Simulation summary

## Li8ZnCdN4 (space group P2/m)
TASK results
photon energy at which the absorption coefficient reaches 10 μm⁻¹: 2.922 eV
reflectance R at λ = 589 nm: 17.80 %
n(589 nm): 2.460
extinction coefficient k at 589 nm: 0.001
n(193 nm): 1.827
extinction coefficient k at 193 nm: 1.121

## ordered Ge1.5Si1.5N4 (space group P-6), Hf_Ge, substituted fraction x = 1/6
M05 results
calculated max. energy gap near EF: 5.827 eV
calculated ε(lowest unoccupied) − ε(highest occupied): 5.827 eV

## NaBeAs (space group P63/mmc), Sr_Na, substituted fraction x = 1/8
DFT-LDA results
calculated max. energy gap near EF: 1.071 eV
calculated ε(lowest unoccupied) − ε(highest occupied): 0.000 eV

## Nb2PtGa3 (space group P63/mmc), (10-10) surface plane, 4.5 Å slab
DFT (r2SCAN) results
E_surf: 1.80 J m⁻²

## ordered Hg0.5Zn0.5S0.5Te0.5 (space group Cm)
DFT (PBEsol) results
ΔHf: -0.30 eV/atom

## MgHf2S4 (space group C2/m), (001) surface, 5.5 Å film
r2SCAN+rVV10 results
remark: doubtful: it includes the strain energy of another functional's geometry
E_surf: 1.89 J m⁻²

## CaPtZn2 (space group R3m)
DFT (r2SCAN) results
mean atomic volume: 20.7 Å³/atom

## fluorite calcium difluoride
hybrid DFT (HSE06) results
a-axis length: 5.478 angstrom
ρ_calc: 3.155 g cm⁻³
avg. NN distance rNN: 2.372 angstrom
average distance from F to its 4 nearest neighbors: 2.372 angstrom
experiment: a = 5.45 Å, density 3.181 g/cm³ (fluorite, 298 K)

## SrIn8 (space group I4/mmm), (100) surface, 9.8 Å film
BEEF-vdW results
remark: doubtful: the cells may differ in a second way, such as a distortion that only some of them made, so their differences needn't come from the stated change
density of states within about 0.2 eV of the Fermi energy: 0.473 states/eV per atom

## wurtsalt ZnZrN2 (space group P3m1), P substituting for N (6-fold site), 1 in 18
hybrid DFT (HSE06) results
calculated max. energy gap near EF: 2.769 eV
calculated ε(lowest unoccupied) − ε(highest occupied): 2.769 eV

## ordered W0.6Mo0.4S1.2Se0.8 (space group Cm), sheet, 1 monolayer
rVV10 results
ionization potential: 5.65 eV

## SnSi4C2Ge3 (space group Imm2)
DFT (r2SCAN) results
a-axis length: 3.530 angstrom
length of lattice vector b: 18.51 angstrom
unit-cell parameter c: 5.295 angstrom
ρ_calc: 4.541 g cm⁻³
avg. NN distance rNN: 2.093 angstrom
smallest interatomic separation: 1.899 angstrom

## Mg2Sc2Ir4B (space group I4/mmm), C_B, substituted fraction x = 1/4
DFT (PBEsol) results
substitution energy: 1.38 eV

## GaB3N3P (space group P3m1), (11-20) surface plane, 5.8 Å slab
HSE12s results
calculated energy gap: 1.82 eV

## Cu4Cd2TiSnSe4Te4 (space group Amm2)
DFT (r2SCAN) results
remark: doubtful
harmonic mean of the directional hole effective masses: 0.373 m_e

## MgMnP (space group P4/nmm)
r2SCAN+SOC results
net magnetic moment μ: 0.82 μB/atom

## Ni8Sn2Sb (space group Immm), neutral Sn vacancy, 33-atom cell
DFT-LDA results
density of states within about 0.4 eV of the Fermi energy: 0.962 states/eV per atom

## Rb4TeSSe4 (space group Cm)
hybrid DFT (HSE06) results
average distance from Rb to its 7 nearest neighbors: 3.595 angstrom

## V3C2 (space group Cmcm), (010) surface plane, 18.6 Å slab
hybrid DFT (HSE06) results
calculated energy gap: 0.00 eV

## dirubidium chromium tetrachloride (space group I4/mmm), (100) surface plane, 9.9 Å slab
DFT (PBEsol) results
net magnetic moment μ: 0.57 μB/atom

## Rh3Ge2 (space group P-3m1), Al_Ge, substituted fraction x = 1/12
hybrid DFT (HSE06) results
substitution energy: -0.53 eV

## MgV2O2F8 (space group C2/m), sheet, 2L
DFT-LDA results
calculated minimum direct band gap: 3.346 eV

## Pt2CuGa (space group I4/mmm), (100) surface plane, 7.9 Å slab
PET-MAD-S 1.6 (machine-learned potential) results
E_surf: 1.85 J m⁻²

## CuAl2-type iron digermanide, Hf_Fe, substituted fraction x = 1/8
DFT (r2SCAN) results
density of states within about 0.4 eV of the Fermi energy: 0.383 states/eV per atom
electron spin polarization in an energy window around EF: -8.79 %
maximum site-projected spin moment: 2.256 μ_B